Simulation summary

ZrSiO4 (I41/amd), K on Si's site, with the pure elements as reservoirs | rev-vdW-DF2 with HSE06 band edges (remark: not converged with the cell's size; not checked against measurements) | midgap formation energy 10.32 eV | most stable charge state with the Fermi level at midgap -3 e
ordered In₀.₇₅Al₀.₂₅As (P4̄3m), As-site Se (SeAs), ordered structure, atoms exchanged with the bulk elements | rev-vdW-DF2 with HSE06 band edges (remark: not checked against measurements) | midgap formation energy -0.66 eV | most stable charge state with the Fermi level at midgap 1 e
ordered AlSb₀.₇₅As₀.₂₅ (P4̄3m), Al-site Mn (MnAl), ordered structure, atoms exchanged with the bulk elements | rev-vdW-DF2 with HSE06 band edges (remark: not checked against measurements) | midgap formation energy 1.42 eV | most stable charge state with the Fermi level at midgap -1 e
galena (lead sulfide), S-site F (FS), atoms exchanged with reservoirs of the pure elements | HSE06 (remark: not checked against measurements) | midgap formation energy -2.09 eV | most stable charge state with the Fermi level at midgap 1 e | formation energy E_f of the defect with charge +1 for a Fermi level at the top of the valence band -2.49 eV
magnesium aluminate spinel, Ta interstitial (Taᵢ), atoms exchanged with reservoirs of the pure elements | rev-vdW-DF2 with HSE06 band edges (remark: a lower state may be missing; an unsure finite-size correction; not checked against measurements) | midgap formation energy 6.51 eV | most stable charge state with the Fermi level at midgap 4 e
silicon carbodiimide nitride (Si₂CN₄) (Aea2), C-site vanadium, atoms exchanged with reservoirs of the pure elements | HSE06 (remark: a hybrid suits this metal reservoir poorly; not checked against measurements) | midgap formation energy 1.04 eV | most stable charge state with the Fermi level at midgap 0.00 e | formation energy E_f of the defect with charge +1 for a Fermi level at the top of the valence band -1.16 eV | formation energy E_f of the defect with charge 0 for a Fermi level at the top of the valence band 1.04 eV | formation energy E_f of the defect with charge -1 for a Fermi level at the top of the valence band 4.92 eV | formation energy E_f of the defect with charge -2 for a Fermi level at the top of the valence band 8.89 eV
rutile magnesium fluoride (P4₂/mnm), Mg-site vanadium, atoms exchanged with reservoirs of the pure elements | rev-vdW-DF2 with HSE06 band edges (remark: not checked against measurements) | midgap formation energy 2.82 eV | most stable charge state with the Fermi level at midgap 1 e
trigonal Te (P3121), interstitial K, with the pure elements as reservoirs | rev-vdW-DF2 with HSE06 band edges (remark: an unsure finite-size correction; a lower state may be missing; not converged with the cell's size; not checked against measurements) | midgap formation energy -0.14 eV | most stable charge state with the Fermi level at midgap 1 e